Compound, System, Functional, Remark, out-of-plane polarisation at the film centre normalised to the bulk value [%]
tetragonal (P4mm) PbZr0.5Ti0.5O3(001) sandwiched between SrO-terminated SrNbO3(001) electrodes under short-circuit conditions, "17 cation planes thick, ending in (Zr,Ti)O2, ordered alloy, cubic perovskite SrNbO3 strained to fit the film, abrupt single-domain model", r²SCAN+rVV10, "not checked against measurements; carriers spilled into the film in r2SCAN+rVV10, so barriers and fields reflect a pinned band edge, not the interface", 91
"W/o-Hf0.5Zr0.5O2/W stack in short circuit ((001)-oriented Pca2_1 film, (110)-oriented metal)", "8 cation planes thick, ordered alloy, bcc W strained to fit the film, abrupt single-domain model, polarization counted from cubic fluorite, with Nb in place of all the outermost cations and 1/2 O added for each outermost cation at its top interface, polarized away from the top interface", r²SCAN+rVV10, not checked against measurements, 106
a shorted capacitor of polar (Pca21) Hf0.5Zr0.5O2 (001) between Mo(110) electrodes, "8 cation planes thick, ordered alloy, bcc Mo strained to fit the film, abrupt single-domain model, polarization counted from cubic fluorite, with 1/2 O removed and 1/2 F added for each outermost cation at its top interface, polarized away from the top interface", r²SCAN+rVV10, not checked against measurements, 99
a shorted capacitor of wurtzite Ga0.67Sc0.33N (0001) between Ta-ended TaN(111) electrodes, "8 cation planes thick, ordered alloy with zigzag chains of the rarer cation, rock-salt TaN strained to fit the film, single domain", r²SCAN+rVV10, not checked against measurements; the electrode is strained by up to 6.5%; an interface reacted, 98